uncovered (111) face of silver, O atom (in ClMoO2; bonded to Mo) of the adsorbed product of the step MoO2Cl2 → MoO2Cl* + Cl*, 0.87 nm⁻² coverage; r²SCAN ΔSCF on r²SCAN+rVV10 geometries (remark: its lab check passed, but had no case like this; the product may have lower forms); O 1s binding energy (referenced to the Fermi level, calibrated to one measured line): 529.97 eV
In-Ga-O in the amorphous phase (In:Ga at. ratio 1:5), O atom (bonded to 2 In and 1 Ga; 3.14 Å from the defect) at an O vacancy (charge 0; the missing O was bonded to 1 In and 2 Ga; nearest metals In at 1.8 Å, Ga at 1.8 Å, Ga at 3.0 Å, Ga at 3.1 Å and Ga at 3.5 Å); r²SCAN (remark: not checked against measurements; a learned potential made the glass; with the core hole its sign may differ); initial-state O 1s core-level binding energy shift relative to the O average in the defect-free film: -0.30 eV; O 1s binding energy shift without final-state effects, relative to the same atom in the absence of the defect: -0.03 eV
Ga-Zn-O in the amorphous phase (Ga:Zn at. ratio 1:2), O atom (bonded to 1 Ga and 2 Zn; 2.80 Å from the defect) at interstitial H (charge -1; as H on metal; nearest metals Zn at 1.6 Å, Zn at 2.0 Å, Zn at 2.7 Å, Zn at 2.9 Å and Zn at 3.0 Å); LAK on r²SCAN geometries (remark: such values missed their lab check; a learned potential made the glass; usually not the lowest form at this charge; includes a lasting rearrangement of the glass); C_Q(¹⁷O): 5.17 MHz
protonolysis reaction WH$_3$F$_3$(g) + H$_2$(g) → WH$_4$F$_2$(g) + HF(g); ωB97M-V//ωB97X-D3(BJ); κ$_{Eck}$ at 100 °C for the highest-lying TS: 1.1; κ$_{Eck}$ at 200 °C for the highest-lying TS: 1; κ$_{Eck}$ at 300 °C for the highest-lying TS: 1; κ$_{Eck}$ at 400 °C for the highest-lying TS: 1
GaEt3 adsorbed on Ge(100)-(2×1), with one Cl on each dimer atom, coverage 0.78 per nm², intact; ωB97M-V//r²SCAN+rVV10 (remark: not checked against measurements; at best metastable, as a reacted form is lower in r2SCAN+rVV10); E$_{ad}$ (negative values indicate attraction to the surface): -0.58 eV
a free-standing (10-10) film of 10 cation layers cut from α (corundum, R-3c) Ga2O3, indexed on a 5.0 × 5.0 × 13.4 Å cell, with 7 H2O taken up on each face per 67 Å² cell; r²SCAN+rVV10 (remark: this method missed its lab check); specific surface energy (mean of both faces, relative to the crystal and free H2O at 0 K): -0.48 J/m²; E$_{ads}$ per H$_2$O on the clean slab (negative if exothermic): -1.504 eV
polar orthorhombic (Pca21) Hf0.5Zr0.5O2 with Er on 6.25% of the cation sites and compensating vacancies on 1.56% of the O sites, (111) film at 0% biaxial strain, one quasi-random Hf15Zr15Er2O63 cell, uniform polarization reversal through the tetragonal structure; r²SCAN+rVV10 (remark: this method missed its lab check; real films switch at far lower fields); ideal coercive field from the steepest point of the switching energy profile, forward: 10.7 MV/cm; homogeneous-switching coercive field from the path's steepest slope, backward: 9.2 MV/cm
HF$_2$⁻ attack on cluster-modeled low-k organosilicate (Si(CH$_3$)F$_2$-OSiH$_3$) in water with Si-O bond rupture, extra explicit waters: 3, etchant: 1 M, mechanism: associative; r²SCAN-D4/SMD//B3LYP-D4 (remark: this method missed its lab check; the vibrations don't confirm a saddle); largest free energy barrier at 25 °C measured from the reactants or any preceding minimum: 46.1 kJ/mol; log₁₀(k$_{TST}$/s⁻¹) per bond (25 °C, [etchant] = 1 M): 4.7
α-aluminum(III) oxide, Ni substitutional on Al, charge 0, spin 1/2, about C1 symmetry, nucleus: O with 3 Al at 1.84 to 1.94 Å and 1 Ni at 1.94 Å, 1.94 Å from the atom with the most spin; HSE06; ¹⁷O A$_{iso}$: -35.8 MHz; ¹⁷O dipolar hyperfine coupling T (A∥ = a$_{iso}$ + 2T): -7.83 MHz; atomic spin population (Voronoi partitioning): 0.038 electrons; s-orbital spin population in the atom's PAW sphere: 0.004 electrons; site-projected net spin of p character (PAW sphere): 0.031 electrons
gas-phase dissociative ionization e⁻ + Ga(NMe2)2 → Ga(NMe2) + NMe2⁺ (rearranged) + 2 e⁻; r²SCAN-D4//ωB97X-D3(BJ) (remark: not checked against measurements); thermodynamic threshold energy at 0 K: 7.03 eV
hydroxylated ($\bar{1}$11) surface of monoclinic HfO$_2$ with 2.3 terminal and 2.3 bridging OH groups per nm², Cl atom (in Cl2P; bonded to P) of reacted PCl3 (split into Cl2P (on Hf and O) and Cl (on Hf)), 0.76 nm⁻² coverage; PBEsol ΔSCF on r²SCAN+rVV10 geometries (remark: not checked against measurements; other products may be lower); Cl 2p3/2 binding energy shift relative to Cl bonded to P in gas-phase PCl$_3$: -2.07 eV
reaction Mo(N(CH3)2)4* → Mo(N(CH3)2)3* + N(CH3)2* on Si-terminated tetragonal MoSi2(112); optB88-vdW//rev-vdW-DF2 (remark: the same calculation in rev-vdW-DF2 missed its lab check; the barrier may be far too high, as the path may not begin at the reactant's lowest pose; no saddle, as the path falls straight to the products; further bonds break past the saddle); proposed-path barrier height above the adsorbed initial state: 0.27 eV; barrier along the proposed path, relative to the gas-phase reactant: -2.92 eV
gaseous NbO(OH)(OiPr)2, name: hydroxodiisopropoxooxoniobium; ωB97M-V without VV10//ωB97X-D3(BJ); net dipole moment: 0.88 D
reaction Ru(dmbd)(CO)3* + O* → Ru(dmbd)(CO)2* + CO2* on Ru(10-15) precovered with 5.9 O per nm², 1.69 nm² cell, dmbd: 2,3-dimethylbutadiene; harmonic transition-state theory on optB88-vdW//rev-vdW-DF2 (remark: the same calculation in rev-vdW-DF2 missed its lab check on clean surfaces' barriers; the layer rearranges into a higher form than its reference, and a lower one may exist; the search may have missed a lower arrangement of the layer; may be too fast, as any rise to the separated fragments isn't counted); log10 of the forward rate constant in site⁻¹ s⁻¹ at 200 °C and unit coverages: 0.8; log10 of the forward rate constant in site⁻¹ s⁻¹ at 300 °C and unit coverages: 2.9; log10 of the forward rate constant in site⁻¹ s⁻¹ at 400 °C and unit coverages: 4.4
Zn at the coincidence interface of Ru(0001) with TiN(001), one solute atom per 1.01 nm², matched at 16:11 surface cells, rotated by 4.3°, TiN strained by 3.1% and -0.2%; RPBE (remark: the same calculation in r2SCAN missed its lab check; an idealized interface, with no sites tried inside the TiN); Rice-Wang change in work of separation per solute atom, solute on the TiN fracture surface (negative if embrittling): 1.34 eV
tetragonal (P42/nmc) HfO2 with Si on 6.25% of the cation sites and Sn on 6.25% of the cation sites, stress-free, one quasi-random Hf28Si2Sn2O64 cell; HSE06 (remark: not checked against measurements; the tetragonal cell is distorted, and is tetragonal only on average); shortest cell edge in the pseudocubic setting: 5.042 angstrom; intermediate pseudocubic lattice parameter: 5.078 angstrom; longest pseudocubic lattice parameter: 5.262 angstrom
bare Ir(111), band of the skeletal bend at N bonded to two C and two Ir (mixed with the skeletal bend at Ir bonded to 9 Ir and N; antisymmetric Ir-N stretch of N bonded to two C and two Ir; the 2nd highest in wavenumber of 3 such; one mode per cell) at the reacting site after the step Hf(NMe2)4 → Hf(NMe2)3* + NMe2*, 1.0 nm² cell; rev-vdW-DF2 (remark: not checked against measurements; the product may have lower forms); infrared intensity I$_⊥$ (per cell, field perpendicular to the surface plane): 0.0 km/mol
second transition state in the aqueous oxidation of the Si-H bond of Si(OSiH3)(SiH3)2-H (a cluster model of silicon's native oxide) by H2O2 with F⁻, 3 further explicit waters, etchant at 1 mol/L, its parts already together, multistep oxidation; at this point: H-O forms, Si-H breaks, O-O breaks and H transfer; B3LYP-D4/C-PCM; Si–H distance to the leaving group: 1.628 angstrom; abs(ν$_{imag}$): 672 cm^-1
hexagonal La2O3 (P-3m1), interstitial H next to interstitial H, charge 0, C2h symmetry, local vibrational mode: the highest of 4, mainly a stretch of H-H; r²SCAN; harmonic frequency ω: 4226 cm^-1; harmonic LVM frequency ω after D substitution of both H atoms in the defect: 2990 cm^-1
titanium trialuminide (I4/mmm), S interstitial migration, highest saddle point for 3D diffusion, S coordinated by 4 Al and 1 Ti, host Al displaced from lattice sites; r²SCAN; QTAIM atomic charge q(S): -2.09 e; S Bader volume: 21.1 Å^3
amorphous oxide with a metal composition of In:Ga:Zn = 2:1:2, O atom (bonded to 2 In and 1 Ga; 3.90 Å from the defect) at interstitial H (charge -1; as a hydroxyl; nearest metals Zn at 2.4 Å, In at 2.5 Å, Zn at 2.7 Å, In at 2.9 Å and In at 3.0 Å); r²SCAN (remark: not checked against measurements; a learned potential made the glass; it may ionize in a larger cell; metals trap two of the electrons, and in HSE06 such forms are almost never as stable as charge +1; without the cell's charged background, about 0.2 eV higher per unit of positive charge; with the core hole its sign may differ); initial-state O 1s core-level binding energy shift relative to the O average in the defect-free film: 0.10 eV; O 1s binding energy shift without final-state effects, relative to the same atom in the absence of the defect: -0.14 eV
reaction Rh(acac)(cod)* → Rh(cyclo[CCH2CH2CHCHCH2CH2CH])(acac)* + H* on Rh(211) precovered with 5.6 CH3 per nm², 1.78 nm² cell, acac: acetylacetonate, cod: 1,5-cyclooctadiene; RPBE//rev-vdW-DF2 (remark: the reactant is unbound in this method, so this means little); activation barrier relative to the adsorbed reactant: 0.11 eV
Al$_{0.25}$Ga$_{0.75}$N with Si$_3$N$_4$ films on its polar faces, Si atom (bonded to 2 N at 1.81 to 1.85 Å and 2 Si at 2.25 to 2.32 Å; 1.1 Å from the defect's centre; 3.7 Å into the amorphous Si3N4 from the interface at the N face (000-1) of Al0.25Ga0.75N) at an N vacancy (charge -1; 3.7 Å into the amorphous Si3N4 from the interface at the N face (000-1) of Al0.25Ga0.75N) in a stack; HSE06 ΔSCF (remark: atoms' shifts narrowly missed their lab check; one small model of the interface; the frozen core made Si's shifts 12% too large in test molecules); Si 2p core-electron binding energy shift (ΔCEBE), zeroed at the interior average of the amorphous Si$_3$N$_4$ film without the defect: -1.30 eV
amorphous Ga-Zn oxide (Ga:Zn = 2:1), Zn atom (neighbours O at 1.86, 2.00, 2.09 and 2.29 Å; nearest metal Ga at 2.85 Å; 3.85 Å from the defect) at an O vacancy (charge +2; the missing O was bonded to 2 Ga and 2 Zn; nearest metals Ga at 2.1 Å, Ga at 2.3 Å, Zn at 2.4 Å, Zn at 2.7 Å and Ga at 3.6 Å); LAK on r²SCAN geometries (remark: such values missed their lab check; a learned potential made the glass; the sign means little, as η is near 1); C_Q(⁶⁷Zn): -35.1 MHz; EFG tensor asymmetry: 0.91
bare InP(110), recoil ejection of P from the surface, kick along the outward normal to the P atom, which has 3 P-In bonds to the surface and lies 0.01 Å below the highest atom, 1.47 nm² cell at 0 K, one trajectory after a recoil of 6.791 eV; r²SCAN molecular dynamics; atomic-sphere magnetic moment of the P at t = 100.95 fs: 1.18 μ_B
interstitial H in amorphous InGaZnO4, mean over samples; HISS + transition-state theory with r²SCAN prefactors (remark: a learned potential made the glass; the activation energy is too high, to judge by measurements); log₁₀ D$_{eff}$ (cm² s⁻¹) at 100 °C, accounting for trapping in charge state -1, with the Fermi level at the conduction-band minimum: -20.3
amorphous In-Zn oxide (In:Zn = 1:3), Zn atom (with a share of the trapped electrons; neighbours O at 1.93 and 2.05 Å; nearest metal Zn at 2.58 Å; 1.93 Å from the defect) at an O vacancy holding one H (charge -1; as H on metal; the missing O was bonded to 2 In and 2 Zn; nearest metals Zn at 1.9 Å, In at 1.9 Å, Zn at 2.1 Å, In at 2.4 Å and Zn at 2.7 Å); HSE06 on r²SCAN geometries (remark: such values missed their lab check; a learned potential made the glass; it may ionize in a larger cell; metals trap two of the electrons, and in HSE06 such forms are almost never as stable as charge +1); C_Q(⁶⁷Zn): 39.1 MHz; EFG tensor asymmetry: 0.67
aqueous oxidation of the Si-H bond of Si-H at a corner of a ten-atom cage cut from silicon and capped with H, as on a (111) face (a cluster model of silicon) by peracetic acid with HF, 3 extra waters included explicitly, relative to the preassociated etchant at 1 M, single-step oxidation path; LC-ωPBE-D3(BJ)/SMD//B3LYP-D4 (remark: this method missed its lab check; the change with temperature is unreliable); log10 of the pseudo-first-order Eyring rate constant per bond in s⁻¹ at 80 °C and 1 mol/L preassociated etchant: -11.4
ordered Ga$_{0.125}$Al$_{0.875}$N (Cm), Ag substitutional on Ga, ordered alloy; DD-RSH-CAM (remark: less sure for a partly filled d or f shell); (-/2-) CTL above the VBM: 2.95 eV; (-/2-) CTL below the CBM: 3.04 eV
bare NiAl(110), ordered monolayer of the phosphonic acid C8H19O3P (R-PO(OH)2 → RPO3H* + ½ H2, R = octyl), 3.46 molecules per nm², 2 per cell; rev-vdW-DF2 (remark: this kind of calculation missed its lab check; such changes were mostly too negative); WF shift vs. uncoated substrate: -1.68 eV
the reaction H2* + F* → HF* + H* on Ru/Si-terminated CsCl-type RuSi(110) precovered with 15.4 F per nm², 0.97 nm² cell; r²SCAN+rVV10//rev-vdW-DF2 (remark: the same calculation in rev-vdW-DF2 missed its lab check on clean surfaces' barriers; the layer has a lower arrangement that the search missed; the surface itself rearranges; the layer rearranges into a lower form than its reference; the search may have missed a lower arrangement of the layer; may include a further rebuilding of the surface; the layer is metastable); E$_{TS}$(covered) − E$_{TS}$(clean), both relative to the gas phase: 0.95 eV
EtCp adsorbed on Si-terminated NiSi2(111) precovered with 15.6 Si per nm², slab area 1.15 × 10⁻¹⁴ cm² per cell; rev-vdW-DF2 (remark: this method missed its lab check on clean surfaces); formation energy relative to CH$_4$(g) and H$_2$(g): 5.84 eV